DFT results

[PBEsol] monoclinic NiW3B4 in Cm, no. 8, sheared by +5.4% between the [100] and [010] axes: density of states within about 0.2 eV of the Fermi energy = 0.388 states/eV per atom, E(ε) − E(0) = 17.11 meV atom⁻¹, shearing stress (τ) = 10.37 GPa
[rSCAN] cubic Ta2WCo in Fm-3m, no. 225: density of states within about 0.2 eV of the Fermi energy = 0.507 states/eV per atom, mean Fermi speed = 4.186 10⁵ m/s, spin polarisation near the Fermi level = 58.42 %, largest atomic spin magnetic moment = 1.434 Bohr magnetons
[PBEsol] CaAg3Ge in P4mm: density of states within about 0.2 eV of the Fermi energy = 0.456 states/eV per atom, G_VRH = 20.91 GPa, Hill-averaged Young's modulus = 57.07 GPa, C11 = 82.70 GPa, C12 = 50.91 GPa, C13 = 73.63 GPa
[HSE06] D019 WCo3, (0001) in-plane biaxial strain of -1%: density of states within about 0.2 eV of the Fermi energy = 0.220 states/eV per atom, spin polarisation near the Fermi level = -23.92 %, largest atomic spin magnetic moment = 1.165 Bohr magnetons
[HSE06] tetragonal Sc2NiIn in P4/mmm, no. 123: density of states within about 0.2 eV of the Fermi energy = 0.350 states/eV per atom, mean Fermi speed = 6.691 10⁵ m/s, G_VRH = 43.47 GPa, Hill-averaged Young's modulus = 111.7 GPa, C11 = 145.3 GPa, C12 = 55.51 GPa
[PBEsol] orthorhombic Ca2SbPtN2 in Pmmm, no. 47: density of states within about 0.2 eV of the Fermi energy = 0.346 states/eV per atom, G_VRH = 36.52 GPa, Hill-averaged Young's modulus = 96.21 GPa, Drude ħω_p (rms average over x, y and z) = 4.753 eV, ρ0λ averaged over transport directions = 15.67 10⁻¹⁶ Ω m², Poisson's ratio (Voigt–Reuss–Hill average) = 0.317
[PBEsol] Cr3Si-type V3Ge, -0.5% axial strain in the [001] direction: density of states within about 0.2 eV of the Fermi energy = 1.540 states/eV per atom, E(ε) − E(0) = -0.164 meV atom⁻¹, tension-positive uniaxial stress = -0.254 GPa
[HSE06] orthorhombic Ti3Au2NiInAl2 in Amm2, no. 38: density of states within about 0.2 eV of the Fermi energy = 0.409 states/eV per atom
[r2SCAN] tetragonal CaTaGe in P4/nmm, no. 129: density of states within about 0.2 eV of the Fermi energy = 0.472 states/eV per atom, Drude ħω_p (rms average over x, y and z) = 3.398 eV, basal-plane Drude plasma energy ħω_p = 4.024 eV, c-axis Drude plasma frequency = 1.503 eV, ρ0λ averaged over transport directions = 21.74 10⁻¹⁶ Ω m², ρ0λ within the basal plane = 16.72 10⁻¹⁶ Ω m²
[PBEsol+D3(BJ)] tetragonal Bi2GeS in I-42d, no. 122: density of states within about 0.2 eV of the Fermi energy = 0.499 states/eV per atom
[HSE06] orthorhombic La3CuGe3 in Imm2, no. 44, (001) in-plane biaxial strain of -3%: density of states within about 0.2 eV of the Fermi energy = 0.617 states/eV per atom, E(ε) − E(0) = 20.48 meV atom⁻¹, average in-plane stress (σxx + σyy)/2 (tensile > 0) = -4.726 GPa
[LDA] L12 Ni3Sn in Pm-3m, no. 221: density of states within about 0.2 eV of the Fermi energy = 0.669 states/eV per atom, mean Fermi speed = 1.610 10⁵ m/s, Drude ħω_p (rms average over x, y and z) = 1.947 eV, ρ0λ averaged over transport directions = 24.57 10⁻¹⁶ Ω m²
[r²SCAN-L] cubic Nb2MoAu in Fm-3m, no. 225: density of states within about 0.2 eV of the Fermi energy = 1.007 states/eV per atom, mean Fermi speed = 3.260 10⁵ m/s
[HSEsol] cubic ZnZrRuRh in F-43m, no. 216: density of states within about 0.2 eV of the Fermi energy = 0.495 states/eV per atom, mean Fermi speed = 6.006 10⁵ m/s, G_VRH = 84.08 GPa, Hill-averaged Young's modulus = 221.7 GPa, C11 = 302.5 GPa, C12 = 154.3 GPa
[HISS] LaCo2Ge2 in I4/mmm, on the lattice of LaAu2Ge2: density of states within about 0.2 eV of the Fermi energy = 0.337 states/eV per atom, spin polarisation near the Fermi level = 2.44 %, largest atomic spin magnetic moment = 1.893 Bohr magnetons
[r2SCAN] orthorhombic Lu3TaN4 in Cmmm, no. 65: density of states within about 0.2 eV of the Fermi energy = 0.205 states/eV per atom